DFT results

When WMo3 (P2/m) (+1.5% biaxial strain in the (001) plane, other dimensions held) is calculated with PBE, the density of states within about 0.2 eV of the Fermi energy is 0.595 states/eV per atom.
We ran PBE on Fe2HfTiO6 (R3) and found that its density of states within about 0.2 eV of the Fermi energy is 0.493 states/eV per atom, its spin polarization P close to the Fermi level is -51.14 % and its maximum atom-resolved spin moment is 3.468 Bohr magnetons.
We ran PBE+U on cubic LaTiO3 (Pm-3m) (at 4 GPa) and found that its density of states within about 0.2 eV of the Fermi energy is 0.410 states/eV per atom.
We ran PBE on Ta2WPtSi4 (Pm) and found that its density of states within about 0.2 eV of the Fermi energy is 0.584 states/eV per atom.
When ZrMo3N4 (P-3m1) (+1.12% shear strain between [1-100] and [0001]) is calculated with PBEsol, the density of states within about 0.2 eV of the Fermi energy is 0.381 states/eV per atom, the strain energy per atom is 1.081 meV per atom and the shearing stress (τ) is 2.999 GPa.
When BaNi2P2 (I4/mmm) (+2% biaxial strain in the (001) plane, other dimensions held) is calculated with LDA, the density of states within about 0.2 eV of the Fermi energy is 0.735 states/eV per atom.
When BaSrNiAsO6 (F-43m) (+3% uniaxial strain along [001]) is calculated with LAK (remark: doubtful), the density of states within about 0.2 eV of the Fermi energy is 0.173 states/eV per atom.
When NaCl-type lutetium monobismuthide (+1.6% uniaxial strain along [111]) is calculated with WC, the density of states within about 0.2 eV of the Fermi energy is 0.152 states/eV per atom, the avg. Fermi velocity vF is 7.735 10⁵ m/s, the strain energy per atom is 1.561 meV per atom and the stress along the uniaxial loading direction (positive for tension) is 1.085 GPa.